Simulation summary

PdNi3 (space group Pmmm), (110) surface, 8.3 Å film
functional: GGA-PBEsol
surface energy: 2.0 J/m2

Al2CS(11-20) surface (space group R3m), d_slab = 10.4 Å
functional: PET-OMAD-S+D3(BJ) (machine-learned potential)
surface energy: 1.6 J/m2

RuIn3(001) surface (space group P42/mnm), d_slab = 10.9 Å
functional: GGA-PBE
remark: doubtful: it includes the strain energy of another functional's geometry
surface energy: 1.3 J/m2

NiAg2Al5(110) surface (space group Pmm2), d_slab = 9.3 Å
functional: EAM (force field)
surface energy: 1.0 J/m2

VMoGe4(010) surface (space group P21/m), d_slab = 6.9 Å
functional: r2SCAN meta-GGA
remark: doubtful: it includes the strain energy of another functional's geometry
surface energy: 1.7 J/m2

Ag2HgSiTe4(100) surface (space group I-42m), d_slab = 9.4 Å
functional: GGA-PBEsol
surface energy: 0.4 J/m2

LiBiO3(11-20) surface (space group R-3c), d_slab = 10.8 Å
functional: PBE+D3(BJ)
remark: doubtful: it includes the strain energy of another functional's geometry
surface energy: 1.4 J/m2

IrPdSi2(100) surface (space group Pmn21), d_slab = 3.5 Å
functional: GGA-PBE
surface energy: 1.4 J/m2

Ag3CuSn2(010) surface (space group Immm), d_slab = 4.2 Å
functional: PET-OMat-S (machine-learned potential)
surface energy: 0.6 J/m2

FeB-type TiSi(001) surface (space group Pnma), d_slab = 10.0 Å
functional: GGA-PBE
surface energy: 2.4 J/m2

Sc4AlN5 (space group Immm), (010) surface, 6.7 Å film
functional: RPBE
remark: doubtful: it includes the strain energy of another functional's geometry
surface energy: 1.0 J/m2

In5As3Sb2(11-20) surface (space group R3m), d_slab = 8.9 Å
functional: MACE-MPA-0+D3(BJ) (machine-learned potential)
surface energy: 0.6 J/m2

L12 MgAg3(111) surface, d_slab = 9.4 Å
functional: GGA-PBEsol
surface energy: 1.0 J/m2

ferroelectric LiTaO3(11-20) surface, d_slab = 7.7 Å
functional: vdW-DF-C09
remark: doubtful: it includes the strain energy of another functional's geometry
surface energy: 1.7 J/m2

EuGe2-type CaSi2(11-20) surface (space group P-3m1), d_slab = 11.6 Å
functional: GGA-PBEsol
surface energy: 0.9 J/m2

YTaC2(11-20) surface (space group R-3m), d_slab = 8.1 Å
functional: RPBE
remark: doubtful: it includes the strain energy of another functional's geometry
surface energy: 2.2 J/m2

YScO3(11-20) surface (space group R3c), d_slab = 5.5 Å
functional: SevenNet-l3i5 (machine-learned potential)
surface energy: 1.1 J/m2

Ni2GeSi (space group Pmc21), (010) surface, 5.7 Å film
functional: GGA-PBE
surface energy: 1.9 J/m2

MgCdHg3S5 (space group Imm2), (100) surface, 6.2 Å film
functional: CHGNet 0.3.0 (machine-learned potential)
surface energy: 0.2 J/m2

InGa3P4(11-20) surface (space group P3m1), d_slab = 4.0 Å
functional: r2SCAN meta-GGA
remark: doubtful: it includes the strain energy of another functional's geometry
surface energy: 0.6 J/m2

alpha-CaF2(111) surface, d_slab = 12.6 Å
functional: PET-MAD-S 1.6 (machine-learned potential)
surface energy: 0.5 J/m2
experiment: surface energy 0.45 J/m² (fluorite, single crystal, (111) face, cleavage)

RbZrFeAs2(100) surface (space group I-4m2), d_slab = 8.4 Å
functional: MACE-MPA-0 (machine-learned potential)
surface energy: 0.7 J/m2

rhombohedral Sb(0001) surface (space group R-3m), d_slab = 7.4 Å
functional: GGA-PBEsol
surface energy: 0.3 J/m2

CrB-type ZrSi(110) surface, d_slab = 3.5 Å
functional: PET-OMAD-S (machine-learned potential)
surface energy: 2.4 J/m2

wurtzite InSb(10-10) surface (space group P63mc), d_slab = 4.0 Å
functional: GGA-PBE
remark: doubtful: it includes the strain energy of another functional's geometry
surface energy: 0.3 J/m2

GaSb(100) surface (space group I-4m2), d_slab = 8.3 Å
functional: GGA-PBEsol
remark: doubtful: it includes the strain energy of another functional's geometry
surface energy: 0.5 J/m2

Ti4VCN4 (space group Immm), (001) surface, 14.9 Å film
functional: PET-MAD-S 1.6 (machine-learned potential)
surface energy: 3.0 J/m2

NaIn(110) surface (space group Pm-3m), d_slab = 16.1 Å
functional: DFT-LDA
remark: doubtful: it includes the strain energy of another functional's geometry
surface energy: 0.4 J/m2

Cs2NiO2(110) surface (space group I4/mmm), d_slab = 12.3 Å
functional: PET-OMat-S (machine-learned potential)
surface energy: 0.1 J/m2

CoCu(11-20) surface (space group R-3m), d_slab = 6.2 Å
functional: GGA-PBEsol
surface energy: 2.3 J/m2

CaCd2As2(11-20) surface (space group P-3m1), d_slab = 4.5 Å
functional: PBE+D3
remark: doubtful: it includes the strain energy of another functional's geometry
surface energy: 0.8 J/m2

GeSn2N4 (space group P21/m), (010) surface, 5.0 Å film
functional: GGA-PBEsol
surface energy: 1.8 J/m2